rev-vdW-DF2 run on CH₃F on clean TiN(100), intact molecule, surface coverage 0.86 nm^-2 (remark: the program warned about an electronic state) finished: length of the shortest adsorbate-to-surface F-Ti bond = 2.38 Å